First-principles data

tetragonal LiMg₂MnTe₄ (I4̄2m, tetragonal) / PBE / magnetization M 0.5 μB per atom
orthorhombic NpTiO₅ (P222₁, orthorhombic) / r²SCAN+rVV10 / magnetization M 0.0 μB per atom
Ti3CO2 (C2/m) / PBE / magnetization M 0.0 μB per atom
cubic Rb₂TlGaF₆ (Fm3̄m, cubic) / r2SCAN / magnetization M 0.0 μB per atom
orthorhombic ordered Rb₀.₂₅Li₀.₇₅Br (Pmn2₁, orthorhombic) / r²SCAN+rVV10 / magnetization M 0.0 μB per atom
Cs2RuPbH6 (Fm-3m) / r2SCAN / magnetization M 0.0 μB per atom
orthorhombic CsK₂Cu₂Cl₇ (Ccce, orthorhombic) / r²SCAN+rVV10 / magnetization M 0.0 μB per atom
orthorhombic AlAs (Pbam, orthorhombic) / r²SCAN+rVV10 / magnetization M 0.0 μB per atom